- a-HfO2 with a surface OH coverage of 6.7 per nm², reaction HfCl4 → HfCl3* + Cl* at a full inhibitor layer of benzenethiol (bound by PhSH + OH* → C6H5S* + H2O; 4.2 per nm²), 1.19 nm² cell: optB88-vdW//r²SCAN+rVV10 (remark: not checked against measurements; one patch of a glass that a learned potential made) transition-state energy (relative to the separated reactants) 0.37 eV, activation barrier (from the adsorbed state) 0.92 eV, shift of the transition-state energy by the inhibitor (inhibited less uninhibited surface, each at its best site) 2.37 eV, reaction energy (from the separated reactants to the adsorbed products) 0.08 eV
- clean W(110) surface, reaction [C5H4N]* + HfI4 → I* + [C5H4N]HfI3* at a full inhibitor layer of pyridine (bound by pyridine → C5H4N* + ½ H2; 4.7 per nm²), less one molecule per cell,, 1.48 nm² cell: optB88-vdW//r²SCAN+rVV10 (remark: not checked against measurements; from a constrained structure, not a true saddle; the top may be a constrained point on the way into the layer) transition-state energy (relative to the separated reactants) 0.15 eV
- a-SiO2 with a surface OH coverage of 4.1 per nm², reaction [C2H3O2]* + MoO2Cl2 → Cl* + [C2H3O2]MoO2Cl at a full inhibitor layer of acetic acid (bound by AcOH + OH* → C2H3O2* + H2O; 3.4 per nm²), less one molecule per cell,, 1.45 nm² cell: r²SCAN+rVV10 (remark: not checked against measurements; one patch of a glass that a learned potential made; the slab has a lower form) transition-state energy (relative to the separated reactants) 0.69 eV, activation barrier (from the adsorbed state) 1.52 eV, reaction energy (from the separated reactants to the adsorbed products) -0.74 eV, reaction energy (from the separated reactants to the separated products) 0.26 eV
- clean Mo(110) surface, reaction Mo(cht)(CO)3 → Mo(cht)(CO)3* (between the inhibitors; Mo(cht)(CO)3 = tricarbonyl(cycloheptatriene)molybdenum) at a full inhibitor layer of bis(dimethylamino)dimethylsilane (bound by SiMe2(NMe2)2 → SiC6H17N2* + ½ H2; 2.0 per nm²), 1.54 nm² cell: rev-vdW-DF2//r²SCAN+rVV10 (remark: not checked against measurements; the inhibitors move aside, over an unknown barrier; the top may be a constrained point on the way into the layer) transition-state energy (relative to the separated reactants) 0.57 eV, activation barrier (from the adsorbed state) 1.16 eV
- a-Al2O3 with a surface OH coverage of 7.2 per nm², reaction O-H* + HfI4 → O-HfI3* + HI, 1.11 nm² cell: r²SCAN+rVV10 (remark: this method missed its lab check on barriers; a higher saddle may lie on the way; a lower path may exist; one patch of a glass that a learned potential made; other bonds change too; the slab has a lower form) transition-state energy (relative to the separated reactants) -1.50 eV
- a-SiCN:H with 21 at.% H (modeled as Si46N32C26H28), reaction Si-H + NH3 → Si-NH2 + H2 of one molecule with one Si-H bond, lowest found in a search over such bonds: r²SCAN on r²SCAN+rVV10 geometries (remark: barely checked against measurements; the glass is a bond-switching model; this glass's gap and easiest reactions may be those of defects; probably about 0.2 eV too low, to judge by coupled cluster on molecules) transition-state energy (relative to the free gas and the empty glass) 0.77 eV
- a-SiCN:H with 39 at.% H (modeled as Si36N22C28H54), reaction Si-C + H2O → Si-OH + H-C of one molecule with one Si-C bond, at one 1.9 Å bond picked as typical, with the attacked Si bonded to 1 N and 3 C, and the leaving C to 1 H and 3 Si at angles of 104°, 110° and 121° to the bond: rev-vdW-DF2 on r²SCAN+rVV10 geometries (remark: barely checked against measurements; the glass is a bond-switching model; probably about 0.2 eV too low, to judge by coupled cluster on molecules) transition-state energy (relative to the free gas and the empty glass) 2.10 eV, activation barrier (from the molecule's lowest state beside the bond) 2.02 eV
- amorphous Si3N4 with 4.3 NH2 and 4.3 NH per nm², reaction [C4H10N]H* + HfCp(NMe2)3 → [C4H10N]Hf(C5H5)(NMe2)2* + HNMe2 (HfCp(NMe2)3 = (cyclopentadienyl)tris(dimethylamido)hafnium) at a full inhibitor layer of butylamine (bound by BuNH2 → C4H11N*; 1.7 per nm²), 1.16 nm² cell: rev-vdW-DF2//r²SCAN+rVV10 (remark: not checked against measurements; an unconfirmed saddle; its edge-sharing tetrahedra may be unusually reactive; one patch of a glass that a learned potential made; other bonds change too; the slab has a lower form) transition-state energy (relative to the separated reactants) 0.12 eV, activation barrier (from the adsorbed state) 1.06 eV
- low-k organosilicate glass (SiCOH) with a 1:3 CH3:Si ratio (Si30C10O55H30 supercell), reaction Si-CH3 + HF → Si-F + CH4 of one molecule with one Si-CH3 bond, at one 1.84 Å bond picked for a low transition state, with the attacked Si bonded to 3 O and 1 C, and the leaving C to 3 H and 1 Si at angles of 110°, 111° and 112° to the bond: rev-vdW-DF2 on r²SCAN+rVV10 geometries (remark: barely checked against measurements; the glass is a bond-switching model; probably about 0.2 eV too low, to judge by coupled cluster on molecules) transition-state energy (relative to the free gas and the empty glass) 1.27 eV, activation barrier (from the molecule's lowest state beside the bond) 1.64 eV
- clean (100) surface of TiN, reaction MoO2Cl2 → MoO2Cl2* (between the inhibitors) at a full inhibitor layer of butyltrihydroxysilane (bound by Si(nBu)(OH)3 → SiC4H11O3* + ½ H2; 5.6 per nm²), less one molecule per cell,, 1.78 nm² cell: r²SCAN+rVV10 (remark: not checked against measurements; the top may be a constrained point on the way into the layer) transition-state energy (relative to the separated reactants) -0.58 eV, activation barrier (from the adsorbed state) 0.60 eV
- a-Si2N2O (NH2: 1.7 nm⁻², OH: 3.4 nm⁻², NH: 3.4 nm⁻²), reaction N-H* + Hf(NMe2)4 → N-Hf(NMe2)3* + HNMe2 (Hf(NMe2)4 = tetrakis(dimethylamido)hafnium), 1.18 nm² cell: optB88-vdW//r²SCAN+rVV10 (remark: r2SCAN+rVV10 missed its lab check on barriers; its edge-sharing tetrahedra may be unusually reactive; one patch of a glass that a learned potential made; the saddle may be that of another motion; the slab has a lower form) transition-state energy (relative to the separated reactants) -1.21 eV
- a-TiO2 with a surface OH coverage of 4.1 per nm², reaction O-[C4H12NSi]* + MoCl5 → O-MoCl4* + [C4H12NSi]Cl* at a full inhibitor layer of bis(dimethylamino)dimethylsilane (bound by SiMe2(NMe2)2 + H* → SiC4H12N* + C2H7N; 2.0 per nm²), less one molecule per cell,, 1.46 nm² cell: r²SCAN+rVV10 (remark: not checked against measurements; an unconfirmed saddle; one patch of a glass that a learned potential made) transition-state energy (relative to the separated reactants) 0.13 eV, activation barrier (from the adsorbed state) 1.67 eV
- amorphous Zn2SiO4, reaction Si-O + H2O → Si-OH + H-O of one molecule with one Si-O bond, lowest found in a search over such bonds: r²SCAN on r²SCAN+rVV10 geometries (remark: barely checked against measurements; a learned potential made the glass; probably about 0.2 eV too low, to judge by coupled cluster on molecules; the search is unsure in glasses with a metal; the molecule may have easier ways to react) transition-state energy (relative to the free gas and the empty glass) -0.04 eV
- a-Ta2O5 with a surface OH coverage of 4.7 per nm², reaction O-H* + MoO2Cl2 → O-MoOCl2(OH)* at a full inhibitor layer of ethanol (bound by EtOH + OH* → C2H5O* + H2O; 4.7 per nm²), less one molecule per cell,, 1.27 nm² cell: optB88-vdW//r²SCAN+rVV10 (remark: not checked against measurements; one patch of a glass that a learned potential made; the slab has a lower form) transition-state energy (relative to the separated reactants) -0.54 eV, activation barrier (from the adsorbed state) 0.62 eV, shift of the transition-state energy by the inhibitor (inhibited less uninhibited surface, each at its best site) 1.00 eV, reaction energy (from the separated reactants to the adsorbed products) -0.73 eV
- model native oxide of Cu: Cu2O(100), bridging OH coverage 5.6 per nm², reaction [C4H9S]* + Ru(tmm)(CO)3 → [C4H9S]Ru(tmm)(CO)2* + CO (Ru(tmm)(CO)3 = tricarbonyl(trimethylenemethane)ruthenium) at a full inhibitor layer of butanethiol (bound by BuSH + OH* → C4H9S* + H2O; 5.6 per nm²), 1.43 nm² cell: HSE06-D3(BJ)//r²SCAN+rVV10 (remark: not checked against measurements; from a constrained structure, not a true saddle) transition-state energy (relative to the separated reactants) 5.96 eV, activation barrier (from the adsorbed state) 6.33 eV
- bare Ru(0001), reaction Ru(dmbd)(CO)3 → C9H9O3Ru* + H* (by C-H scission; Ru(dmbd)(CO)3 = tricarbonyl(2,3-dimethylbutadiene)ruthenium) at a full inhibitor layer of acetylacetone (enol) (bound by Hacac → C5H7O2* + ½ H2; 2.5 per nm²), less one molecule per cell,, 1.57 nm² cell: rev-vdW-DF2//r²SCAN+rVV10 (remark: not checked against measurements; the inhibitors move aside, over an unknown barrier) transition-state energy (relative to the separated reactants) -0.34 eV, activation barrier (from the adsorbed state) 0.34 eV, shift of the transition-state energy by the inhibitor (inhibited less uninhibited surface, each at its best site) 2.84 eV, reaction energy (from the separated reactants to the adsorbed products) -1.08 eV
- a-SiC:H (42 at.% H, Si40C44H60), reaction Si-Si + H2O → Si-OH + H-Si of one molecule with one Si-Si bond, at one 2.41 Å bond picked as typical, with the attacked Si bonded to 3 C and 1 Si, and the leaving Si to 3 C and 1 Si at angles of 100°, 104° and 118° to the bond: r²SCAN on r²SCAN+rVV10 geometries (remark: barely checked against measurements; the glass is a bond-switching model; probably about 0.2 eV too low, to judge by coupled cluster on molecules; the highest of 2 saddles) transition-state energy (relative to the free gas and the empty glass) 2.79 eV, activation barrier (from the molecule's lowest state beside the bond) 2.62 eV
- non-crystalline Zr2Al2O7, reaction Al-O + NH3 → Al-NH2 + H-O of one molecule with one Al-O bond, at one 1.78 Å bond picked as typical, with the attacked Al bonded to 5 O, and the leaving O to 2 Al and 1 Zr at angles of 95° and 136° to the bond: PBE0-D3(BJ) on r²SCAN+rVV10 geometries (remark: barely checked against measurements; a learned potential made the glass; other bonds change too; probably about 0.2 eV too low, to judge by coupled cluster on molecules; the search is unsure in glasses with a metal; the attacked bond doesn't fully break; includes a lasting rearrangement of the glass) transition-state energy (relative to the free gas and the empty glass) 2.32 eV
- bare Cu(111), reaction HfCp(NMe2)3 → C11H22HfN3* + H* (by C-H scission; HfCp(NMe2)3 = (cyclopentadienyl)tris(dimethylamido)hafnium) at a full inhibitor layer of hexanethiol (bound by HexSH → C6H13S* + ½ H2; 6.1 per nm²), 1.48 nm² cell: optB88-vdW//r²SCAN+rVV10 (remark: not checked against measurements; a surface atom is drawn up, over an unknown barrier; from a constrained structure, not a true saddle; its electronic state is in doubt) transition-state energy (relative to the separated reactants) 3.97 eV, activation barrier (from the adsorbed state) 4.63 eV, shift of the transition-state energy by the inhibitor (inhibited less uninhibited surface, each at its best site) 4.50 eV
- amorphous ZrO2, reaction Zr-O + H2 → Zr-H + H-O of one molecule with one Zr-O bond, at one 2.12 Å bond picked as typical, with the attacked Zr bonded to 7 O, and the leaving O to 3 Zr at angles of 107° and 108° to the bond: r²SCAN+rVV10 (remark: barely checked against measurements; a learned potential made the glass; other bonds change too; probably about 0.2 eV too low, to judge by coupled cluster on molecules; the search is unsure in glasses with a metal; the attacked bond doesn't fully break) transition-state energy (relative to the free gas and the empty glass) 2.30 eV, activation barrier (from the molecule's lowest state beside the bond) 1.07 eV
- amorphous SiOC (9 at.% C, no H, modeled as Si42C10O64), reaction Si-O + HCl → Si-Cl + H-O of one molecule with one Si-O bond, at one 1.68 Å bond picked for a low product, with the attacked Si bonded to 3 O and 1 C, and the leaving O to 2 Si at an angle of 125° to the bond: PBE0-D3(BJ) on r²SCAN+rVV10 geometries (remark: barely checked against measurements; the glass is a bond-switching model; probably about 0.2 eV too low, to judge by coupled cluster on molecules) transition-state energy (relative to the free gas and the empty glass) 0.26 eV, activation barrier (from the molecule's lowest state beside the bond) 0.75 eV